According to PBEsol, the band of the rock of CH2 bonded to C and N (mixed with the rock of CH3 bonded to C; the lower in wavenumber of 2 such; one mode per cell) at the reacting site after the step N-H* + Hf(NEtMe)4 → N-Hf(NEtMe)3* + HNEtMe on (101)-oriented alpha-cristobalite SiO2 with 4.9 surface NH2 sites per nm² (1.6 nm² surface cell) (remark: not checked against measurements; one of several forms of this termination; the product may have lower forms) has an IR band intensity per simulation cell (electric field along the surface normal) of 0.0 km/mol. According to rev-vdW-DF2, the band of the wag of CH2 bonded to C and N (mixed with the umbrella of CH3 bonded to C; 3 modes per cell) at the reacting site after the step Hf(NEtMe)4 → Hf(NEtMe)3* + NEtMe* on clean silicon (100) surface with p(2×2) dimer buckling (1.2 nm² surface cell) (remark: not checked against measurements; the product may have lower forms) has an IR band intensity per simulation cell (electric field along the surface normal) of 9.7 km/mol.